Formula; System; Functional; Remark; Result
F_O defect in amorphous Ga2O3; at an O site originally bonded to Ga at 1.84 Å, Ga at 1.84 Å, Ga at 1.91 Å, Fermi level at the conduction band minimum, against ½F2 and ½O2; DFT-HSE06; "a learned potential made the glass; not checked against measurements; one site in one model; may include the glass's own relaxation; the ion has left its site, so it's more like an interstitial near a neutral vacancy"; formation energy (charge -1) 0.41 eV
Mo(NO) adsorbed on Mo(321); -; rev-vdW-DF2; "this method missed its lab check; a ligand is bound by another atom than usual; some starts fell apart, so it may be short-lived"; formation energy (against Mo(s), NH3(g), H2O(g) and H2(g)) 0.88 eV